At the a mean-field microkinetic model on optB88-vdW//rev-vdW-DF2 (worse than guessing on published processes) level, thermal atomic layer deposition of Mo on Mo(110) using Mo(C$_6$H$_6$)$_2$ and 1,3-cyclohexadiene (doses: 10 Pa for 2 s then 100 Pa for 10 s, with 5 s purges, chd: 1,3-cyclohexadiene) (remark: this model missed its lab check; the model has no sink for the precursor's carbon, so any that stays limits growth; no growth of Mo, with solid Mo2C favoured; that may be false, as this functional puts deposition too far uphill; the lack of growth may be false, as a ligand can't leave in the model) shows a net growth per cycle of molybdenum at a deposition temperature of 100 °C of 0.0060 atoms/nm².